Calculated properties

| Crystal | Space group | System | Theory | Remark | Result |
|---|---|---|---|---|---|
| Zn2SiO4 in non-crystalline form | - | reaction Zn-O + H2 → Zn-H + H-O of one molecule with one Zn-O bond, at one representative 1.87 Å Zn–O bond, attacked Zn coordinated by 4 O, leaving O by 1 Si and 2 Zn at 111° and 127° to that bond | r2SCAN+rVV10 | this method missed its lab check on reaction energies; a learned potential made the glass; the search is unsure in glasses with a metal; reducing the cations instead may be far more favourable | reaction energy (from the free gas and the empty glass, negative if favourable) 1.43 eV |
| H at an interstitial site in amorphous Sn-Zn oxide (Sn:Zn = 1:2 at. ratio) | - | E_F at the CBM, referenced to ½H2 | DD-PBE0 | a learned potential made the glass; not checked against measurements; some of its traps are shallow in r2SCAN, and may ionise in a larger cell | standard deviation over sites of the formation energy (charge -1) 0.45 eV; standard deviation over sites of the formation energy (charge -1, counting only the hydride at -1) 0.40 eV |
| Ni–ring bond cleavage on Al-terminated Ni2Al3(10-11) (Ni(cyclo[CCHCHCHCH])* → Ni* + cyclo[CCHCHCHCH]*) | - | - | r2SCAN+rVV10//rev-vdW-DF2 | the same calculation in rev-vdW-DF2 missed its lab check; the saddle is mainly another motion than the bond's breaking | activation barrier from the adsorbed reactant 1.75 eV |
| indium gallium oxide (amorphous, 2 In per 1 Ga) | - | O atom (neighbours Ga at 2.00 Å (which has 5 O), In at 2.03 Å (5 O), In at 2.22 Å (6 O); 2.71 Å from the defect) at an O vacancy (charge 0; the missing O was bonded to 2 In and 1 Ga; nearest metals In at 1.7 Å, Ga at 1.9 Å, In at 2.4 Å, In at 3.4 Å and In at 3.4 Å) | r2SCAN ΔSCF | not checked against measurements; a learned potential made the glass; it may ionize in a larger cell | core-level O 1s binding-energy shift (relative to its element's mean in the defect-free film) -0.48 eV |
| 2H-MoTe2 | P63/mmc, No. 194 | Be_{Mo} | DD-RSH-CAM | not converged with the cell's size | transition level above valence band (0/-1) 0.44 eV; transition level below conduction band (0/-1) 0.70 eV |
| BAs (F-43m) with S on 6.25% of the As sites (2.3×10²¹ cm⁻³) | - | periodic array of neutral dopants, at the undoped r2SCAN lattice, no spin-orbit coupling | r²SCAN | the same calculation in HSE06 missed its lab check | optical effective mass (undoped host with as many electrons in rigid bands) 0.404 m_e; unscreened plasma energy (undoped host with as many electrons in rigid bands) 2.79 eV |
| Si | Fd-3m, No. 227 | Tl_Si at the 90° Shockley partial, Burgers vector 1/6⟨112⟩, line along ⟨110⟩, glide plane (111), core structure: glide set, with the single-period reconstruction, one defect per 15.4 Å of line | r²SCAN | - | distance from Tl to its nearest atom (at the core, charge -1) 2.56 Å; Löwdin charge of Tl (at the core, charge -1) -0.20 e; distance of its best site from the core's centre (charge -1) 3.5 Å; excess Voronoi volume of its best site in the clean core (charge -1) 6.3 % |
| dissociation of [Ca(HSO4)(H2O)7]⁺ into [Ca(SO4)(H2O)7] and H⁺ in aqueous solution | - | ligand, in any protonation state: sulfate | r2SCAN-D4/SMD//B3LYP-D4 with no outer waters and a literature proton hydration energy | the same calculation in ωB97M-V/SMD missed its lab check; the method's mean absolute error on like measurements is 4.0 log units | pKa at 25 °C 1.9 |
| gaseous GaF3(PMe3) | - | name: trifluoro(trimethylphosphine)gallium | binary-encounter-Bethe (BEB) theory on Hartree-Fock orbitals with an ωB97M-V threshold | this method missed its lab check | peak total electron-impact ionization cross section 15.7 Å² |
| gaseous Mo(CO)5(SMe2) | - | name: pentacarbonyl(dimethyl sulfide)molybdenum | binary-encounter-Bethe (BEB) theory on Hartree-Fock orbitals with an ωB97M-V threshold | not checked against measurements | total electron-impact ionization cross section at 8 eV 0.113 Å²; total electron-impact ionization cross section at 10 eV 1.09 Å²; total electron-impact ionization cross section at 12 eV 2.25 Å²; total electron-impact ionization cross section at 15 eV 4.02 Å²; total electron-impact ionization cross section at 20 eV 8.31 Å²; total electron-impact ionization cross section at 30 eV 16.6 Å² |
| an extra Al atom in amorphous W36Si14N50 | - | relaxed from the largest voids, mean over sites | RPBE on r2SCAN geometries | the same calculation in r2SCAN missed its lab check; a learned potential made the glass; the glass settled further at some sites; an estimate, as the glass settled further at some sites; single hops understate the barrier to diffusion | solution energy at the easiest hop's saddle (against bulk Al) 0.62 eV |
| amorphous In-Ga-Zn oxide (In:Ga:Zn = 3:2:1) | - | Ga atom (bonded to 4 O; 3.00 Å from the defect) at interstitial H (charge -1; as H on metal; nearest metals Zn at 1.8 Å, In at 1.9 Å, Ga at 2.6 Å, Ga at 3.0 Å and In at 3.0 Å) | HSE06 on r2SCAN geometries | such values missed their lab check; a learned potential made the glass; usually not the lowest form at this charge | quadrupole coupling C_Q of ⁷¹Ga -8.8 MHz |
| atomic Cl on the W(110) surface | - | 1.8 Cl atoms/nm², most stable site | rev-vdW-DF2 | - | height of Cl above the clean surface's top atoms 1.93 Å; distance from Cl to the nearest W 2.49 Å; Bader charge of Cl -0.59 e |
| gas-phase dissociative electron attachment e⁻ + Hf(OMe)4(OMe2) → Hf(OMe)3(OMe2)⁻ (as loosely held pieces) + OCH3 | - | - | B2GP-PLYP-D3(BJ)//ωB97X-D3(BJ) | not checked against measurements | thermochemical threshold energy at 0 K 5.11 eV |
| Si-C bond oxidation of Si(OH)F2-CH2SiH3 (cluster model for SiC or SiCO) by aqueous H2SO5 | - | stepwise oxidation mechanism, with 3 additional explicit waters, etchant as a preformed complex at 1 M | PBE0-D3(BJ)/SMD//B3LYP-D4 | this method missed its lab check; in ωB97M-V/SMD it lies below a neighboring minimum, so is no barrier from that side | Gibbs energy of the first transition state relative to the separated reactants (Si-O forms and H transfer, 25 °C) 65.1 kJ/mol |
| zinc-blende CdTe | - | H_{i}-V_{Te}, lowest-energy structure taken separately for each charge | HSE06 | a charge isn't stable at this strain; not checked against measurements | change in formation energy at a hydrostatic volume change of +1.5% (charge -1, Fermi level at the valence band top) 132 meV; change in formation energy at +2% biaxial strain in the (001) plane in the most favourable orientation (charge -1, Fermi level at the valence band top) -51 meV; change in formation energy at +1% strain under uniaxial stress along [110] in the most favourable orientation (charge -1, Fermi level at the valence band top) -16 meV |